Computed values

| formula | space group | theory | heat of formation [eV/atom] |
|---|---|---|---|
| In3NPAs | P3m1, trigonal | PET-MAD-S 1.6 (machine-learned potential) | -0.11 |